We ran RPBE on tungsten diffusion along the Σ9 (114)[1-10] symmetric tilt grain boundary in bcc Mo (remark: the same calculation in r2SCAN missed its lab check) and found that its energy of the substitutional W above the most stable state of W there is 0.00 eV, its energy of the pair of substitutional W and a vacancy on Mo sites above the most stable state of W there is 1.57 eV and its energy of the W interstitial or interstitialcy above the most stable state of W there is 1.49 eV.